Calculated properties

Calculations on scandium incorporated on the titanium sublattice (ScTi) in TiSn3S2Se6 (space group P3m1, trigonal) (1 out of 4) with r²SCAN+D3(BJ) (remark: doubtful: the moment doesn't fit the electron count, so bands are partly filled on this k-mesh) yield a total spin moment per cell of 0.556 μ_B and a maximum spin magnetic moment on a single atom of 0.055 μ_B.